Calculated properties

silver at the (001) twist boundary (Σ5) of fcc iridium, substituting for Ir, 1.35 solute atoms per nm²
functional: DFT-r2SCAN
smallest distance between an silver atom and any iridium atom: 2.79 Å
Bader charge on the silver solute: 0.22 e
Δδ$_n$ (normal expansion, relative to clean GB): 0.02 Å